DFT results

According to PW6B95-D3(BJ)//ωB97X-D3(BJ), the gas-phase reaction of (η5-C5H5)Rh(η2-C2H4)2 with CH<sub>3</sub>CH<sub>2</sub>OH to form Rh(CH<sub>3</sub>CH<sub>2</sub>O)(C<sub>2</sub>H<sub>4</sub>)<sub>2</sub> and C5H6 (remark: the same calculation in ωB97M-V missed its lab check on activation energies; the saddle lies below the separated products) has an activation enthalpy at 298 K relative to the separated reactants on the singlet surface of 129.8 kJ mol⁻¹.

According to optB88-vdW//rev-vdW-DF2, Si<sub>3</sub>H<sub>8</sub>* dissociation to SiH<sub>3</sub>SiHSiH<sub>3</sub>* and H* on CH<sub>3</sub>-precovered (10.3 nm⁻²), Si-terminated C54-TiSi<sub>2</sub>(111) (in-plane cell area 1.36 nm²) (remark: the same calculation in rev-vdW-DF2 missed its lab check on clean surfaces' barriers; the surface itself rearranges; it may split as it lands; the layer has a lower arrangement that the search missed; the layer rearranges into a lower form than its reference; may include a further rebuilding of the surface; the barrier may be too low, as DFT didn't follow the whole path) has a reaction barrier measured from the adsorbed reactant of 1.78 eV.

According to ωB97M-V/SMD//B3LYP-D4, the aqueous cleavage of the B-N bond of B(NH2)2-NHB(NH2)2 (a cluster model of boron nitride) by water (3 further explicit waters, in pure water, associative path) (remark: this method missed its lab check) has an electronic energy of INT3 (adduct) relative to the separated reactants of -25.4 kJ mol⁻¹, a TS4 electronic energy relative to infinitely separated reactants (B-N bond scission) of -7.2 kJ mol⁻¹ and an electronic energy change from the isolated reactants to the product complex of -73.6 kJ mol⁻¹.

At the PBEsol ΔSCF on r2SCAN+rVV10 geometries level, an S atom (bonded to O of the surface; accepting 2 H bonds from O) of adsorbed atomic S on SiO<sub>2</sub>(101) (α-cristobalite, OSiMe3: 2.4 nm⁻², OH: 2.4 nm⁻²) (coverage = 0.61/nm2) (remark: not checked against measurements; one of several forms of this termination; at best metastable, as a reacted form is lower; less sure, as electrons probably drifted into a level that the hole pulls down) shows a ΔBE(S 2p3/2) vs. gas-phase H<sub>2</sub>S (reference S bonded to 2 H) of -2.48 eV.